DFT results

bare W(110), ordered monolayer of the alcohol C12H26O (R-OH → RO* + ½ H2, R = dodecyl), 3.54 molecules per nm², 1 per cell | rev-vdW-DF2 (remark: this kind of calculation missed its lab check) | ML thickness (top atom of uncoated substrate to top atom of film, leaving out H) 11.2 angstrom
unmodified HfO2(-111) in the monoclinic phase, ordered monolayer of the carboxylic acid C11H5F17O2 (R-COOH → RCOO* + H*, R = 1H,1H,2H,2H-perfluorodecyl, H* on a surface anion), packing density 2.29 molecules/nm², 1 per supercell | rev-vdW-DF2 (remark: this kind of calculation missed its lab check) | ML thickness (top atom of uncoated substrate to top atom of film, leaving out H) 10.0 angstrom
bare α-Al2O3(0001), ordered monolayer of the thiol C6HF5S (R-SH → RS* + H*, R = pentafluorophenyl, H* on a surface anion), 2.04 molecules per nm², 2 per cell | rev-vdW-DF2 (remark: this kind of calculation missed its lab check; a surface atom has sunk, which raises the work function, and another form may be as low) | ML thickness (top atom of uncoated substrate to top atom of film, leaving out H) 4.5 angstrom
bare Cu(100) surface, ordered monolayer of the carboxylic acid C7H6O2 (R-COOH → RCOO* + ½ H2, R = phenyl), packing density 5.26 molecules/nm², 2 per supercell | rev-vdW-DF2 (remark: this kind of calculation missed its lab check) | ML thickness (top atom of uncoated substrate to top atom of film, leaving out H) 6.7 angstrom